DFT (r2SCAN) predicts that rhombohedral Cu3HfTa3O12 [R-3, no. 148] has a B0 of 227 GPa.
DFT (r2SCAN) gives KBaScWO6 [P42/mmc] a B0 of 160 GPa.
DFT (r2SCAN) predicts that tetragonal CoNi12Ga2Sb [P4/mmm, no. 123] has a B0 of 201 GPa.
DFT (r2SCAN) gives monoclinic Ti5TaC3 [C2/m, no. 12] a B0 of 207 GPa.